crystal	space group	method	result
sulvanite Cu3NbS4	P-43m	r2SCAN+rVV10	mass density 4.25 g/cm3; decomposition energy (negative if stable) -28 meV atom⁻¹; cohesion energy 4.62 eV atom⁻¹
CdRh₂Fe	Fm3̄m, No. 225	DFT-r2SCAN	formation energy per atom -0.1 eV atom⁻¹
MgMo2O4	Fd-3m	r2SCANh	calculated lowest direct bandgap 2.49 eV; mass density 5.70 g/cm3; decomposition energy (negative if stable) 119 meV atom⁻¹
MnCd₂Te₃	P3m1, No. 156	DFT-HSE06	calculated lowest direct bandgap 2.00 eV; calculated energy gap including spin-orbit interaction 1.81 eV